First-principles data

compound  symmetry  system  method  remark  result
LaCuAu2  I4/mmm  -  r2SCAN+SOC  -  atomic volume 21 Å³/atom
In2Ga2AlAs5  R3m  on the lattice of In2Ga2AlP5  evGW0@r2SCAN  -  calculated Eg (direct) 1.516 eV
Ca3Y  Pm-3m  -  WC  -  lowest Γ-point phonon frequency excluding acoustic modes (imaginary reported as negative) 123.2 1/cm
Sc3AlN4  Amm2  -  r²SCAN  -  atomic volume 14 Å³/atom
Fe2Ni3Ag  P4/mmm  -  r²SCAN  doubtful: it relaxed to a cell whose proportions differ from the given one's by over 8%  total magnetic moment per atom 1.4 Bohr magnetons per atom
MgYPdRh  F-43m  -  SevenNet-l3i5 (machine-learned potential)  -  E_f -0.8 eV per atom
LaSbS2F2  Pmn21  -  r²SCAN  -  lowest Γ-point phonon frequency excluding acoustic modes (imaginary reported as negative) -81.91 1/cm; average electronic part of the relative permittivity 5.692; zero-frequency electronic refractive index (directional average) 2.386
BeZnO2  I-42d  -  r²SCAN  -  E_f -2.3 eV per atom
Hf2ZrRh  P4/mmm  +1.6% uniaxial strain along [110]  optB88-vdW  -  average DOS within approximately ±0.2 eV of the Fermi level 0.942 states/eV per atom; mean Fermi speed 3.481 10⁵ m/s; E_strain 1.962 meV atom⁻¹; uniaxial stress (tension positive) 1.947 GPa
Sn4CdSe5  I4  keeping the Sn4GeSe5 lattice  GGA-PBEsol  -  average DOS within approximately ±0.2 eV of the Fermi level 0.073 states/eV per atom
Na2Bi2O2SSe  P4mm  -  HSE06+D3(BJ)  -  calculated E_gap 1.7 eV
Zr2NbMoC3  R3m  keeping the Ta2NbMoC3 lattice  LDA (VWN)  -  calculated E_gap 0.0 eV